Calculated properties

With ωB97M-V//ωB97X-D3(BJ), we obtain for the gas-phase dissociation iPr-amd → CH3CNCH(CH3)2 + NiPr (parent molecule: the neutral radical of the N,N'-diisopropylacetamidinato ligand) (remark: not checked against measurements) a BDE(0 K) of 3.50 eV. Calculations on the gas-phase dissociation Al(allyl)3 → Al(allyl)2 + allyl with ωB97M-V//ωB97X-D3(BJ) (remark: not checked against measurements) yield a BDE(0 K) of 2.84 eV.